Calculations on a surface Ta atom (bonded to H and 10 Ta; level with the adsorbate-free surface's top heavy atom; one of 2 alike) beside reacted OH (split into O (on Ta) and H (on Ta)) on bare Ta(110) slab (adsorbed at a surface density of 0.81 × 10¹⁴ per cm²) with PBEsol ΔSCF on r2SCAN+rVV10 geometries (remark: other products may be lower) yield a Ta 4f7/2 core-level binding energy relative to E_F (calibrated against one experimental peak) of 21.99 eV and a Ta 4f7/2 chemical shift referenced to the substrate's own Ta 4f7/2 line of 0.42 eV.
Calculations on a Ta atom (bonded to 5 Cl, and to As of the surface) of intact adsorbed TaCl5 on clean GaAs(110) (adsorbed at a surface density of 0.74 × 10¹⁴ per cm²) with PBEsol ΔSCF on r2SCAN+rVV10 geometries (remark: its lab check passed, but had no case like this; its calibration, in a metal, may not carry over; less sure, as electrons probably drifted into a level that the hole pulls down; less sure for a transition metal in a compound) yield a binding energy E_b of the tantalum 4f7/2 level with respect to the vacuum level of the surface without adsorbates (calibrated to one measured line) of 30.50 eV.